HfSi2N4 [P2_1/m] was studied in DFT-PBEsol, where its cell volume per atom equals 12.2 Å³/atom.

Within PET-OMat-S (machine-learned potential), CsLiTa2O6 [Fm-3m] (at 2.5 GPa) is found to have a cell volume per atom of 13.2 Å³/atom.

Within PET-OMAD-S (machine-learned potential), FeCoAs2 [Pmn2_1] ((001) plane strained biaxially by -1.2%) is found to have a cell volume per atom of 12.7 Å³/atom.

Within DFT-PBE, TaVO4 [Cmmm] (spins alternating (110) planes) is found to have a cell volume per atom of 11.3 Å³/atom.